Formula & Functional & Remark & Result \\
\hline
amorphous As26Se41Te33 & r2SCAN+rVV10 & a learned potential made the glass & density ρ 4.91 g cm⁻³ \\
amorphous NiZrP alloy (atomic ratio Ni:Zr:P = 82:7:11) & DFT-r2SCAN & a learned potential made the glass & density ρ 8.424 g cm⁻³; average number of nearest neighbors per atom 11.953; average bond length 2.514 angstrom; energy of formation from the elements -0.212 eV per atom \\
a-SbTeSeS (atomic ratio Sb:Te:Se:S = 13:37:23:27) & r2SCAN+rVV10 & a learned potential made the glass & density ρ 4.75 g cm⁻³ \\
amorphous FeNbB alloy (atomic ratio Fe:Nb:B = 65:20:15) & DFT-r2SCAN & a learned potential made the glass & density ρ 7.73 g cm⁻³ \\